According to DFT (PBEsol), In16Se5S7 in Pm, no. 6 (remark: doubtful: it includes the strain energy of another functional's geometry) has a mixing enthalpy with respect to Pnnm In4Se3 and Pnnm In4S3 of 4.254 meV per atom.
At the DFT (PBEsol) level, In16Se11S in Pm, no. 6 (remark: doubtful: it includes the strain energy of another functional's geometry) shows a mixing enthalpy with respect to Pnnm In4Se3 and Pnnm In4S3 of 1.739 meV per atom.